Simulation summary

- trigonal Li2Mn(OH)6 (space group P31c): r²SCAN energy of formation -1.5 eV per atom
- orthorhombic LiAlB14 (space group Imma): r²SCAN energy of formation -0.2 eV per atom